DFT results

gas-phase ion-pair formation e⁻ + ZrCl2(NMe2)2 → ZrCl2(NMe2)⁻ + NMe2⁺ (rearranged) + e⁻ | B2GP-PLYP-D3(BJ)//ωB97X-D3(BJ) (remark: not checked against measurements) | thermochemical threshold at 0 K: 8.86 eV
β-Ga2O3 in C2/m, V_Ga–Ca_Ga pair, lowest formation energy configuration for each q | HSE06 (remark: the supercell may bias an open shell's anisotropy; not checked against measurements) | formation energy shift per percent of tensile biaxial (001) strain, q = -1, at E_F = E_V: -305 meV/% | rate of change of formation energy with axial tensile strain, stress applied along [100] only, charge -1, electron chemical potential at the valence band maximum: -103 meV/%
polar Pca2₁ phase of Hf0.5Zr0.5O2 with 3.12 cat.% Y and 3.12 cat.% P, zero external stress, one Hf15Zr15YPO64 SQS supercell, one domain, index 1 for the long axis and 3 for the polar axis, pointing along P relative to fluorite | GGA-PBEsol (remark: not checked against measurements) | C11: 336 GPa | C22: 353 GPa | C33: 349 GPa | C23: 130 GPa | C13: 113 GPa | C12: 134 GPa
Pd2Al3 in P-3m1, free-standing 0.84 nm thick (11-20) film, number of atomic layers: 4, T: 300 K, transport axis: [0001] | PBEsol + non-self-consistent spin-orbit coupling on rescaled r²SCAN geometries (remark: not checked against measurements) | Sharvin conductance per unit width with E_F shifted by -0.2 eV: 6.54 G₀/nm | Sharvin conductance per unit width with E_F shifted by -0.1 eV: 6.47 G₀/nm | Sharvin conductance per unit width with E_F shifted by +0.1 eV: 6.26 G₀/nm | Sharvin conductance per unit width with E_F shifted by +0.2 eV: 6.08 G₀/nm
H-terminated Si0.5Ge0.5(100)-(2×1) with one H per dimer atom, etch step (*Ge)2(*SiH)Ge• + CH2F2(g) → (*Ge)2(*SiH)GeF + CH2F(g) (the dangling bond taking F from CH2F2), lateral cell size: 1.22 nm² | transition-state theory on RPBE//r²SCAN+rVV10 (remark: r2SCAN+rVV10 missed its lab check on barriers; one random arrangement of the alloy; semilocal DFT tends to lower or remove radicals' barriers) | log10 of the forward rate per vacant site (s⁻¹) from the gas at a reactant partial pressure of 1 Torr and 25 °C: -16.6 | log10 of the forward rate per vacant site (s⁻¹) from the gas at a reactant partial pressure of 1 Torr and 250 °C: -8.1 | log10 of the forward rate per vacant site (s⁻¹) from the gas at a reactant partial pressure of 1 Torr and 600 °C: -3.2
amorphous Ga-Zn-O with Ga:Zn = 1:5, Zn atom (bonded to 4 O; 3.18 Å from the defect) at an O vacancy with one H 2.8 Å away (charge -1; as H on metal; the missing O was bonded to 1 Ga and 2 Zn; the metals nearest to the vacant site are Zn at 1.5 Å, Ga at 1.6 Å, Zn at 1.9 Å, Zn at 3.2 Å and Zn at 3.5 Å) | r²SCAN (remark: not checked against measurements; a learned potential made the glass; metals trap two of the electrons, and in HSE06 such forms are almost never as stable as charge +1; without the cell's charged background, about 0.2 eV higher per unit of positive charge; with the core hole its sign may differ) | initial-state Zn 1s binding energy relative to the average for zinc in the defect-free film: 0.02 eV | initial-state ΔBE(Zn 1s) vs. the same atom without the defect: -0.13 eV
ordered Mg0.125Zn0.875Se in F-43m, Sc_Mg, alloy with ordered site occupancies | HSE06 (remark: a further charge may be stable; this method missed its lab check) | most positive stable charge state: 1 e | lowest value of q among the stable charge states: 0.00 e
SiF4 adsorbed on GaN(0001), with NH2 on three in four of the top Ga atoms and NH3 on the rest, coverage 0.95 per nm², intact | HSE06-D3//r²SCAN+rVV10 (remark: not checked against measurements; the slab has an unscreened polarization field) | adsorption energy E_ads (negative = exothermic): -0.30 eV
amorphous Ga-Zn-O with Ga:Zn = 1:1, 11 O atoms (those within 4 Å of the defect) at an O vacancy (charge +2; the missing O was bonded to 2 Ga and 1 Zn; nearest metals Ga at 2.0 Å, Ga at 2.4 Å, Zn at 2.7 Å, Ga at 3.5 Å and Ga at 3.7 Å) | r²SCAN (remark: not checked against measurements; a learned potential made the glass; without the cell's charged background, about 0.2 eV higher per unit of positive charge) | average O 1s XPS binding-energy shift (initial-state approximation, referenced to the same atoms without the defect): 0.10 eV
second intermediate in the aqueous cleavage of the Si-H bond of SiH2(NH2)-H (a cluster model of hydrogen-rich nitride or polysilazane) by HF2⁻, 3 further explicit waters, etchant at 1 mol/L, associative path; at this point: adduct | B3LYP-D4/C-PCM | internuclear distance of the scissile Si–H bond to the leaving group: 1.533 Å
gas-phase ligand exchange Cu(acac)2 + Al(CH3)3 → Cu(acac)(CH3) + Al(acac)(CH3)2, acac: acetylacetonate | PW6B95-D3(BJ)//ωB97X-D3(BJ) (remark: not checked against measurements) | enthalpy of reaction at 298 K: -93.6 kJ mol⁻¹
interstitial H in amorphous Al-Sn-Zn-O with an Al:Sn:Zn atomic ratio of 1:2:4, charge: -1, species: hydroxyl, metal neighbors of O: Sn 2.09 Å, Zn 2.19 Å, Sn 2.50 Å, H to next O: 2.4 Å | r²SCAN (remark: a learned potential made the glass; this method's wavenumbers just missed their lab check) | harmonic O–H bond-stretching wavenumber: 3697 1/cm | interatomic distance of the O–H bond: 0.968 Å | Bader charge of H: 0.58 e